Simulation summary

Calculations on CsFe(SO4)2 (P-3) with HSE06 hybrid DFT yield an electronic permittivity of 2.73, a refractive index of 1.65, a birefringence of 0.053, a reflectance below the gap of 0.060 and an electronic polarisability of 16.1 Å³ per formula unit.